Simulation summary

compound, system, functional, remark, result
reaction H₂O₂ + SiF₂(OH)(SiH₃) → H₂O + SiF₂(OH)(OSiH₃) in aqueous solution, "1 M in pure H2O, no dissociation, no explicit solvent waters", DLPNO-CCSD(T)/CBS//B3LYP-D4 plus ωB97M-V/SMD solvation, checked against only a few measurements, free energy of reaction ΔGr (T = 25 °C) -551.2 kJ mol⁻¹
the aqueous reaction H2O2 + In(OH)2(PH2)(H2O) → H2O + In(OH)2(OPH2)(H2O), "undissociated molecules at 1 mol/L in pure water, no explicit solvent", PBE0-D3(BJ)/SMD//B3LYP-D4, checked against only a few measurements, free energy of reaction ΔGr (T = 25 °C) -282.3 kJ mol⁻¹
reaction HF + GeF₃(SnH₃) → GeF₄ + SnH₄ in aqueous solution, "1 M in pure H2O, no dissociation, no explicit solvent waters", r²SCAN-D4/SMD//B3LYP-D4, checked against only a few measurements; the continuum hydrates HF too weakly, free energy of reaction ΔGr (T = 25 °C) 45.8 kJ mol⁻¹
reaction CH₃C(O)OOH + Si(SiH₃)₂(OSiH₃)₂ → CH₃COOH + Si(SiH₃)(OSiH₃)₃ in aqueous solution, "1 M in pure H2O, no dissociation, no explicit solvent waters", ωB97M-V/C-PCM//B3LYP-D4, checked against only a few measurements, free energy of reaction ΔGr (T = 25 °C) -552.4 kJ mol⁻¹
the aqueous reaction SiF(OH)2(CH3) + H2O → CH4 + SiF(OH)3, "undissociated molecules at 1 mol/L in pure water, no explicit solvent", ωB97M-V/C-PCM//B3LYP-D4, checked against only a few measurements, free energy of reaction ΔGr (T = 25 °C) -102.4 kJ mol⁻¹
the aqueous reaction HCl + Ti(OH)3(NHTi(OH)3) → Ti(OH)3(NH2) + TiCl(OH)3, "undissociated molecules at 1 mol/L in pure water, no explicit solvent", LC-ωPBE-D3(BJ)/SMD//B3LYP-D4, checked against only a few measurements, free energy of reaction ΔGr (T = 25 °C) -106.7 kJ mol⁻¹
conversion of Si(OH)₂(CH₃)(OSi(OH)₃) and HF into SiF(OH)₂(CH₃) and Si(OH)₄ in water, "1 M in pure H2O, no dissociation, no explicit solvent waters", ωB97M-V/SMD//B3LYP-D4, checked against only a few measurements; the continuum hydrates HF too weakly, free energy of reaction ΔGr (T = 25 °C) -35.1 kJ mol⁻¹; electronic reaction energy ΔE -24.3 kJ mol⁻¹
reaction CH₃C(O)OOH + GeH₂(GeH₃)₂ → CH₃COOH + GeH(OH)(GeH₃)₂ in aqueous solution, "1 M in pure H2O, no dissociation, no explicit solvent waters", r²SCAN-D4/SMD//B3LYP-D4, checked against only a few measurements, free energy of reaction ΔGr (T = 25 °C) -341.9 kJ mol⁻¹
the aqueous reaction HF + Si(OH)3(OGe(OH)3) → SiF(OH)3 + Ge(OH)4, "undissociated molecules at 1 mol/L in pure water, no explicit solvent", PBE0-D3(BJ)/SMD//B3LYP-D4, checked against only a few measurements; the continuum hydrates HF too weakly, free energy of reaction ΔGr (T = 25 °C) -37.1 kJ mol⁻¹
conversion of NH₃ + Si(OH)₃(OSi(OH)₃) to Si(OH)₃(NH₂) + Si(OH)₄ in water, "1 M in pure H2O, no dissociation, no explicit solvent waters", PBE0-D3(BJ)/SMD//B3LYP-D4, checked against only a few measurements, free energy of reaction ΔGr (T = 25 °C) 42.4 kJ mol⁻¹
the aqueous reaction NH2OH + SiH2(GeH3)2 → SiH2(GeH3)(ONH2) + GeH4, "undissociated molecules at 1 mol/L in pure water, no explicit solvent", ωB97M-V/C-PCM//B3LYP-D4, checked against only a few measurements, free energy of reaction ΔGr (T = 25 °C) -52.2 kJ mol⁻¹
reaction Si(NH₂)₂(SiH₃)(NHSiH₃) + H₂O → SiH₃(NH₂) + Si(OH)(NH₂)₂(SiH₃) in aqueous solution, "1 M in pure H2O, no dissociation, no explicit solvent waters", DLPNO-CCSD(T)/CBS//B3LYP-D4 plus ωB97M-V/SMD solvation, checked against only a few measurements, free energy of reaction ΔGr (T = 25 °C) -37.1 kJ mol⁻¹
the aqueous reaction H2O + Si(OSiH3)3(NHSiH3) → SiH3(NH2) + Si(OH)(OSiH3)3, "undissociated molecules at 1 mol/L in pure water, no explicit solvent", LC-ωPBE-D3(BJ)/SMD//B3LYP-D4, checked against only a few measurements, free energy of reaction ΔGr (T = 25 °C) -28.9 kJ mol⁻¹
reaction SiF(NHSiH₃)₃ + NH₃ → SiH₃(NH₂) + SiF(NH₂)(NHSiH₃)₂ in aqueous solution, "1 M in pure H2O, no dissociation, no explicit solvent waters", ωB97M-V/SMD//B3LYP-D4, checked against only a few measurements, free energy of reaction ΔGr (T = 25 °C) 8.3 kJ mol⁻¹; electronic reaction energy ΔE 18.1 kJ mol⁻¹
aqueous reaction H2O + Ga(OH)2(OGa(OH)2(H2O))(H2O) → Ga(OH)3(H2O) + Ga(OH)3(H2O), "1 M in pure H2O, no dissociation, no explicit solvent waters", DLPNO-CCSD(T)/CBS//B3LYP-D4 plus ωB97M-V/SMD solvation, checked against only a few measurements, free energy of reaction ΔGr (T = 25 °C) 33.5 kJ mol⁻¹
the aqueous reaction HF + P(O)(OH)2(OB(OH)2) → H3PO4 + BF(OH)2, "undissociated molecules at 1 mol/L in pure water, no explicit solvent", ωB97M-V/SMD//B3LYP-D4, "ωB97M-V favors borates' fluorination far too much, to judge by measurements; the continuum hydrates HF too weakly", free energy of reaction ΔGr (T = 25 °C) -31.6 kJ mol⁻¹; electronic reaction energy ΔE -22.6 kJ mol⁻¹
the aqueous reaction S(O)2(OH)(OOH) + GeH2(SiH3)2 → H2SO4 + GeH2(SiH3)(OSiH3), "undissociated molecules at 1 mol/L in pure water, no explicit solvent", r²SCAN-D4/SMD//B3LYP-D4, checked against only a few measurements, free energy of reaction ΔGr (T = 25 °C) -422.3 kJ mol⁻¹
reaction Si(NH₂)(OSiH₃)₃ + H₂O → Si(OH)(NH₂)(OSiH₃)₂ + SiH₃(OH) in aqueous solution, "1 M in pure H2O, no dissociation, no explicit solvent waters", ωB97M-V/C-PCM//B3LYP-D4, checked against only a few measurements, free energy of reaction ΔGr (T = 25 °C) 4.9 kJ mol⁻¹
the aqueous reaction HF + Ga(OH)2(PH2)(H2O) → PH3 + GaF(OH)2(H2O), "undissociated molecules at 1 mol/L in pure water, no explicit solvent", ωB97M-V/C-PCM//B3LYP-D4, checked against only a few measurements, free energy of reaction ΔGr (T = 25 °C) -59.9 kJ mol⁻¹
conversion of NH₂OH + Si(OH)₃(OAl(OH)₂(H₂O)) to Al(OH)₂(ONH₂)(H₂O) + Si(OH)₄ in water, "1 M in pure H2O, no dissociation, no explicit solvent waters", LC-ωPBE-D3(BJ)/SMD//B3LYP-D4, checked against only a few measurements, free energy of reaction ΔGr (T = 25 °C) -9.6 kJ mol⁻¹
reaction H₂O₂ + SiH(SiH₃)₂(OSiH₃) → H₂O + SiH(SiH₃)(OSiH₃)₂ in aqueous solution, "1 M in pure H2O, no dissociation, no explicit solvent waters", PBE0-D3(BJ)/SMD//B3LYP-D4, checked against only a few measurements, free energy of reaction ΔGr (T = 25 °C) -501.1 kJ mol⁻¹
reaction H₂O + GeF(OH)₂(SiH₃) → GeF(OH)₃ + SiH₄ in aqueous solution, "1 M in pure H2O, no dissociation, no explicit solvent waters", LC-ωPBE-D3(BJ)/SMD//B3LYP-D4, checked against only a few measurements, free energy of reaction ΔGr (T = 25 °C) -16.9 kJ mol⁻¹
conversion of Sb(OH)₂(OSb(OH)₂) and H₂O into 2 Sb(OH)₃ in water, "1 M in pure H2O, no dissociation, no explicit solvent waters", ωB97M-V/SMD//B3LYP-D4, checked against only a few measurements, free energy of reaction ΔGr (T = 25 °C) -3.6 kJ mol⁻¹; electronic reaction energy ΔE 27.9 kJ mol⁻¹
aqueous reaction HOOCCOOH + Zn(OH)(OGa(OH)2(H2O))(H2O)2 → Zn(OH)(OC(O)(C(O)(OH)))(H2O)2 + Ga(OH)3(H2O), "1 M in pure H2O, no dissociation, no explicit solvent waters", PBE0-D3(BJ)/SMD//B3LYP-D4, checked against only a few measurements, free energy of reaction ΔGr (T = 25 °C) -6.7 kJ mol⁻¹